adsorbed Ga monomer on fully F-capped Si(111) (one F per topmost Si) by r2SCAN+rVV10 (remark: may depend on the cell and k-mesh; an idealized termination) -> d_min(adatom–F) at the saddle point of the lowest-energy hopping path 2.24 Å, saddle-point height over the outermost atom of the clean surface, lowest-energy hopping path 1.36 Å, adatom spin moment magnitude (Hirshfeld) at the lowest-barrier hopping saddle point 0.00 μ_B